Q: What does PBEsol+DMFT give for D022 Pd3V?
A: The largest local d moment surviving at long times in the paramagnet is 1.074 μ_B and the largest equal-time local magnetic moment of any d shell is 2.208 μ_B.

Q: What does PBEsol+DMFT give for Ta substituting for Mn in Ge2MnSe4 [R-3m] (1 in 4)?
A: The largest local d moment surviving at long times in the paramagnet is 4.083 μ_B and the largest equal-time local magnetic moment of any d shell is 4.178 μ_B.

Task: estimate the r2SCAN meta-GGA result for cobalt on the rhodium site (CoRh) in hexagonal RhSr3N3 [P63/m] (on 1 of 4 sublattice sites).
Answer: substitution energy E_sub -0.6 eV

Q: What does HSE06 hybrid DFT give for the (110) surface of orthorhombic PdRb2F3Br [Amm2] (d_slab = 3.6 Å) (remark: doubtful: the cells may differ in a second way, such as a distortion that only some of them made, so their differences needn't come from the stated change)?
A: The calculated VBM–CBM gap is 4.1 eV.

Task: estimate the r²SCAN+D3(BJ)-ATM+SOC result for KAcCl4 [P4/mmm].
Answer: enthalpy of formation -2.7 eV per atom

Task: estimate the HISS result for the (100) surface of orthorhombic TlK2PO4 [Imm2] (d_slab = 8.5 Å).
Answer: electron affinity χ 2.6 eV

Q: What does GGA-PBEsol give for arsenic on the tellurium site (AsTe) (site 4 of 4) in trigonal HgCd5S2Te4 [P3m1] (on 1 of 12 sublattice sites)?
A: The substitution energy E_sub is 1.0 eV.

Task: estimate the HSE06 hybrid DFT result for Rh2CoRu5Ni4 [Cm].
Answer: calculated VBM–CBM gap 0.0 eV